First-principles data

1. GeSc2S4 (space group Cccm): LDA theoretical band gap 0.7 eV
2. LiZrIrSi (lithium zirconium iridium silicide) (space group F-43m): WC theoretical band gap 1.4 eV
3. As3LiO8 (space group C2/m): PBEsol theoretical band gap 1.5 eV
4. SSe2TeZn4 (space group Cm), +2.4% uniaxial deformation along [010]: PBEsol theoretical band gap 0.9 eV
5. rock-salt yttrium mononitride (space group Fm-3m), +1% uniaxial deformation along [001]: PBE0 theoretical band gap 1.7 eV; vs experiment: unstrained YN (Fm-3m): band gap 1.5 eV
6. B2Br3I3 (space group Pm), at 8 GPa: rev-vdW-DF2 theoretical band gap 1.8 eV
7. Cs2BaCdAs2 (cesium barium cadmium arsenide) (space group P-4m2): B1WC theoretical band gap 0.8 eV
8. BrI3Na2Sn (space group I4mm), external pressure of 3 GPa: r2SCANh theoretical band gap 1.1 eV